Compound; Space group; Method; Calculated band gap [eV]
GeSi3O8; C2/m; rSCAN; 4.85